DFT results

Compound  Space group  Method  Remark  Energy relative to the composition-weighted average of As₂SSeBr₂ and As₂SSeCl₂ in their P21/m forms [meV atom⁻¹]
As2 Br1 Cl1 S1 Se1  Pm  optB88-vdW  doubtful: it includes the strain energy of another functional's geometry  1.938